DFT results

Compound  Symmetry  Case  Functional  DOS near E_F (about ±0.2 eV) [states/eV per atom]
rhombohedral InGa4PBi4  R3m  -  optB88-vdW  0.147
tetragonal WRu4Al3  I4/mmm  ε_[100] = -0.75%, uniaxial  rev-vdW-DF2  0.329
LuMo5  P4/mmm  on the lattice of LaMo5  LDA+U+SOC  0.851
CeIrPt  Imma  -  LDA  1.515